Computed values

Crystal, Space group, Functional, E_form [eV/atom]
rhombohedral ordered MgS0.25Se0.5Te0.25, R3m, LDA, -1.2
tetragonal Ta5Pd2, I4/mmm, SevenNet-0 (machine-learned potential), -0.2